IrNb6W (Amm2), substitutional titanium on the niobium site (Ti_Nb) (site 1 of 4), 1 out of 24 | DFT (r2SCAN) | energy of substitution 0.15 eV
O5Sc6 (C2/m), substitutional nitrogen on the oxygen site (N_O) (site 3 of 3), 1 out of 15 | DFT (r2SCAN) | energy of substitution 1.54 eV